{"compound": "Sc3GeTe2", "space_group": "C2/c", "method": "r2SCAN", "hyperbolic bandwidth [eV]": 0.00, "mean ε2 over 800–2500 nm (interband only, no Drude term)": 6.7}
{"compound": "CaCuZn4", "space_group": "Pmma", "method": "r2SCAN", "hyperbolic bandwidth [eV]": 0.00, "mean ε2 over 800–2500 nm (interband only, no Drude term)": 45}
{"compound": "orthorhombic intermetallic Ba2Pd4Sn3", "space_group": "Cmce", "method": "r2SCAN", "hyperbolic bandwidth [eV]": 0.00, "mean ε2 over 800–2500 nm (interband only, no Drude term)": 36}
{"compound": "tetragonal intermetallic CaCuIn6", "space_group": "P4/mmm", "method": "r2SCAN", "hyperbolic bandwidth [eV]": 0.00, "mean ε2 over 800–2500 nm (interband only, no Drude term)": 50}
{"compound": "orthorhombic intermetallic CaZn6Ga6", "space_group": "Immm", "method": "r2SCAN", "hyperbolic bandwidth [eV]": 0.00, "mean ε2 over 800–2500 nm (interband only, no Drude term)": 103}
{"compound": "orthorhombic intermetallic YPd", "space_group": "Pnma", "method": "r2SCAN", "hyperbolic bandwidth [eV]": 0.00, "mean ε2 over 800–2500 nm (interband only, no Drude term)": 34}
{"compound": "tetragonal strontium copper gold germanide Sr2CuAu3Ge4", "space_group": "P-4m2", "method": "r2SCAN", "hyperbolic bandwidth [eV]": 0.00, "mean ε2 over 800–2500 nm (interband only, no Drude term)": 30}
{"compound": "Zr5Bi", "space_group": "P-62m", "method": "r2SCAN", "hyperbolic bandwidth [eV]": 0.00, "mean ε2 over 800–2500 nm (interband only, no Drude term)": 42}
{"compound": "orthorhombic silver copper sulfide Ag2CuS2", "space_group": "Immm", "method": "r2SCAN", "hyperbolic bandwidth [eV]": 0.37, "mean ε2 over 800–2500 nm (interband only, no Drude term)": 2.9}
{"compound": "tetragonal intermetallic Er2Ni2Sn", "space_group": "P4/mbm", "method": "r2SCAN", "hyperbolic bandwidth [eV]": 0.00, "mean ε2 over 800–2500 nm (interband only, no Drude term)": 38}
{"compound": "tetragonal intermetallic Rh5Zn4Sn", "space_group": "P4/mmm", "method": "r2SCAN", "hyperbolic bandwidth [eV]": 0.00, "mean ε2 over 800–2500 nm (interband only, no Drude term)": 26}
{"compound": "Sr4Rh2CuZn", "space_group": "P-6m2", "method": "r2SCAN+rVV10", "hyperbolic bandwidth [eV]": 0.00, "mean ε2 over 800–2500 nm (interband only, no Drude term)": 24}
{"compound": "orthorhombic intermetallic LaNi2Sn", "space_group": "Pmma", "method": "r2SCAN", "hyperbolic bandwidth [eV]": 0.00, "mean ε2 over 800–2500 nm (interband only, no Drude term)": 39}
{"compound": "Mg2NiZn2", "space_group": "Ibam", "method": "r2SCAN", "hyperbolic bandwidth [eV]": 0.00, "mean ε2 over 800–2500 nm (interband only, no Drude term)": 68}
{"compound": "tetragonal intermetallic Mg5Pd4Pt", "space_group": "P4/mmm", "method": "r2SCAN", "hyperbolic bandwidth [eV]": 0.00, "mean ε2 over 800–2500 nm (interband only, no Drude term)": 16}
{"compound": "CaPt2Zn9", "space_group": "I41/amd", "method": "r2SCAN", "hyperbolic bandwidth [eV]": 0.00, "mean ε2 over 800–2500 nm (interband only, no Drude term)": 57}
{"compound": "tetragonal intermetallic BaSrCa2Pt", "space_group": "P4/mmm", "method": "r2SCAN", "hyperbolic bandwidth [eV]": 0.00, "mean ε2 over 800–2500 nm (interband only, no Drude term)": 21}
{"compound": "tetragonal intermetallic LaSc", "space_group": "P4/mmm", "method": "r2SCAN", "hyperbolic bandwidth [eV]": 0.00, "mean ε2 over 800–2500 nm (interband only, no Drude term)": 37}
{"compound": "orthorhombic La2SbTe", "space_group": "Pmmn", "method": "r2SCAN+rVV10", "hyperbolic bandwidth [eV]": 0.00, "mean ε2 over 800–2500 nm (interband only, no Drude term)": 0.73}
{"compound": "rhombohedral copper magnesium sulfide Cu6MgS6", "space_group": "R-3m", "method": "r2SCAN", "hyperbolic bandwidth [eV]": 0.26, "mean ε2 over 800–2500 nm (interband only, no Drude term)": 5.1}
{"compound": "PdGaAl", "space_group": "I4mm", "method": "r2SCAN", "hyperbolic bandwidth [eV]": 0.23, "mean ε2 over 800–2500 nm (interband only, no Drude term)": 15}
{"compound": "orthorhombic intermetallic SrCa5Au6", "space_group": "Cmmm", "method": "r2SCAN", "hyperbolic bandwidth [eV]": 0.00, "mean ε2 over 800–2500 nm (interband only, no Drude term)": 4.6}
{"compound": "tetragonal intermetallic NbCu3Zn2", "space_group": "P4/mmm", "method": "r2SCAN", "hyperbolic bandwidth [eV]": 0.00, "mean ε2 over 800–2500 nm (interband only, no Drude term)": 41}
{"compound": "tetragonal intermetallic Sr2Ag4InGa3", "space_group": "P-4m2", "method": "r2SCAN", "hyperbolic bandwidth [eV]": 0.00, "mean ε2 over 800–2500 nm (interband only, no Drude term)": 37}
{"compound": "orthorhombic intermetallic CaAg2Au", "space_group": "Cmcm", "method": "r2SCAN", "hyperbolic bandwidth [eV]": 0.00, "mean ε2 over 800–2500 nm (interband only, no Drude term)": 40}
{"compound": "orthorhombic intermetallic Sc4ZrIn", "space_group": "Pmmm", "method": "r2SCAN", "hyperbolic bandwidth [eV]": 0.00, "mean ε2 over 800–2500 nm (interband only, no Drude term)": 37}
{"compound": "orthorhombic barium gold aluminum silicide Ba2Au6AlSi", "space_group": "Immm", "method": "r2SCAN", "hyperbolic bandwidth [eV]": 0.00, "mean ε2 over 800–2500 nm (interband only, no Drude term)": 30}
{"compound": "tetragonal strontium nickel bismuth nitride Sr2NiBiN", "space_group": "P4/mmm", "method": "r2SCAN", "hyperbolic bandwidth [eV]": 2.13, "mean ε2 over 800–2500 nm (interband only, no Drude term)": 3.8}
{"compound": "monoclinic lanthanum yttrium telluride LaY5Te6", "space_group": "C2/m", "method": "r2SCAN+rVV10", "hyperbolic bandwidth [eV]": 0.00, "mean ε2 over 800–2500 nm (interband only, no Drude term)": 4.4}
{"compound": "tetragonal actinium gold oxide Ac2AuO2", "space_group": "I4/mmm", "method": "r2SCAN", "hyperbolic bandwidth [eV]": 1.11, "mean ε2 over 800–2500 nm (interband only, no Drude term)": 1.9}
{"compound": "rhombohedral intermetallic Mg3Ag4Ga", "space_group": "R-3m", "method": "r2SCAN", "hyperbolic bandwidth [eV]": 0.00, "mean ε2 over 800–2500 nm (interband only, no Drude term)": 20}
{"compound": "orthorhombic yttrium nickel germanide Y3Ni2Ge7", "space_group": "Cmmm", "method": "r2SCAN", "hyperbolic bandwidth [eV]": 0.00, "mean ε2 over 800–2500 nm (interband only, no Drude term)": 45}